| Crystal | Case | Method | Remark | Result |
|---|---|---|---|---|
| the reactant complex of the gas-phase reaction MoOF4 + Si(OH)2(OSiH3)2 → MoO(OSi(OH)(OSiH3)2)F3 + HF | singlet; second reactant: a molecular model of a geminal silanol; surface modeled: silica | ωB97M-V//ωB97X-D3(BJ) | not checked against measurements | enthalpy relative to the separated reactants at 298 K -76.0 kJ mol⁻¹ |
| the Σ37 (750)[001] symmetric tilt grain boundary in bcc Mo | - | DFT-PBEsol | not checked against measurements | work of separation of the interface 5.02 J/m^2 |